Computed values

crystal; symmetry; case; method; result
sulvanite-type copper tantalum telluride; -; point defect V_Te; HSE06; "(+/0) charge transition level above the VBM 0.41 eV; (+/0) charge transition level below the CBM 1.31 eV; (0/-) charge transition level above the VBM 1.55 eV; (0/-) charge transition level below the CBM 0.17 eV"
Zr0.25Sc0.75Ni2Sn; No. 225; random solid solution; r2SCAN; average volume per atom 15.1 Å³/atom